Formula	Symmetry	System	Functional	Remark	Result
Mg2Cd3Zn3S8	Pm	neutral Zn-on-Cd antisite (site 1 of 3), 32-atom cell	HSE06	-	theoretical widest gap near the Fermi level 2.902 eV; theoretical gap between filled and empty levels 2.902 eV
ScSi₂NbO₈	I-4, No. 82	-	HSE06	-	theoretical widest gap near the Fermi level 4.491 eV; theoretical gap between filled and empty levels 4.491 eV
Nb3WVC5	R3m	neutral C vacancy (site 5 of 5), 40-atom cell	r²SCAN+SOC	-	density of states within about 0.4 eV of the Fermi level 0.430 states/eV per atom
Cu2CoGeS4	I-42m	B substituting for Ge, 1 in 4	MACE-MPA-0+D3(BJ) (machine-learned potential)	not the ground state	substitution energy 0.1 eV
Zr2TiMoC4	R3m	Ge substituting for C (next to 3 Mo and 3 Zr), 1 in 16	LDA	doubtful: it includes the strain energy of another functional's geometry	substitution energy 1.9 eV
MgFeF₄	C2/c, No. 15	-	BEEF-vdW	-	magnetic moment 0.7 μB per atom
AgPSe(1 0 0) slab	Pnma, No. 62	18.4 Å thick film	r2SCAN	-	mean distance to the nearest neighbour 2.292 Å; distance between the film's outermost nuclei 16.58 Å; shortest distance between two atoms 2.228 Å
In₃Te₄	R-3m, No. 166	Gd(In) (site 1 of 2), 1-in-12 replacement	rVV10	-	lattice constant a 4.412 Å; lattice constant c 40.88 Å; mean distance from the doped site to its 6 nearest neighbours 3.146 Å; change in volume per atom 1.465 %
pyrite-type PdN2	Pa-3	Cr substituting for Pd, 1 in 16	HSE06	doubtful: the moment doesn't fit the electron count, so bands are partly filled on this k-mesh	theoretical gap between filled and empty levels 0.000 eV; net spin moment of the cell 3 μB; largest spin moment on one atom 3.176 μB
barium chromate(VI) (BaCrO₄)	Cmcm, No. 63	(0 0 1) slab, 4.0 Å thick film	r2SCAN	-	ionization energy 6.9 eV
CdZn₄S₂Se₃(11-20) slab	R3m, No. 160	7.9 Å thick film	HSE06	-	mean distance to the nearest neighbour 2.364 Å; distance between the film's outermost nuclei 6.596 Å; shortest distance between two atoms 2.269 Å
YbPb₃(1 1 1) slab	Pm-3m, No. 221	5.6 Å thick film	PBEsol	-	surface energy 0.6 J/m²
Nb₁₄WPt	Cmmm, No. 65	Cᵢ×, vs. pure elements, 32 atoms/cell	N12	doubtful: it includes the strain energy of another functional's geometry	formation energy -0.7 eV
MgHf2O5	Cmc21	neutral O vacancy (site 3 of 5), 32-atom cell, from the pure elements	PBEsol	-	formation energy 6.5 eV
Ba₂AuSb	P4/mmm, No. 123	-	WC	-	density of states within about 0.4 eV of the Fermi level 0.395 states/eV per atom
Ca₃ZnAl₃Sn₂	P31m, No. 157	Sb(Sn), 1-in-12 replacement	HISS	-	density of states within about 0.4 eV of the Fermi level 0.271 states/eV per atom
SrCaRhGa	-	(11-20) film, about 11 Å thick (on the ordered crystal's own axes)	PBEsol	-	lattice constant a 7.371 Å; lattice constant b 7.951 Å; mean distance to the nearest neighbour 2.701 Å; height between the outermost atoms 8.673 Å
HfVO₄(1 0 0) slab	C2/m, No. 12	18.1 Å thick film	r2SCAN	-	surface energy 1.1 J/m²
Sr₂Ag₃ZnAl₄	C222, No. 21	-	AM05	-	density of states within about 0.4 eV of the Fermi level 0.463 states/eV per atom
MnFe₂Co₃Ni₆	P2/m, No. 10	Fe(Co)× (next to 4 Co, 2 Fe, 2 Mn and 4 Ni), 24-atom supercell	LDA	-	density of states within about 0.4 eV of the Fermi level 1.190 states/eV per atom; spin polarisation near the Fermi level -2.23 %; net spin moment of the cell 29.97 μB; largest spin moment on one atom 2.614 μB
WSeTe	Pmmn, No. 59	V(Te)×, vs. pure elements, 24 atoms/cell	vdW-DF3-opt2	doubtful: it includes the strain energy of another functional's geometry	formation energy 2.7 eV
Ag₅SnSe₆	C2/m, No. 12	V(Ag)× (site 1 of 3), vs. pure elements, 36 atoms/cell	r2SCAN	-	formation energy 0.5 eV
SrFeO6I	P312	(11-20) surface, 7.8 Å film	r²SCAN+rVV10	not the ground state	magnetic moment 0.4 μB per atom
TiSnSSe3	-	sheet	MS-PBEl	doubtful	work function 5.8 eV